* Ga$_{4}$AlP$_{3}$Sb$_{2}$ (Cm), lead dopant on a gallium site (site 2 of 4), 1 in 12: LDA calculated highest occupied to lowest unoccupied eigenvalue gap 0.000 eV
* YScIn$_{2}$N$_{4}$ (100) (I-4m2), 9.4 Å film: vdW-DF3-opt1 calculated E$_{g}$ (direct) 1.028 eV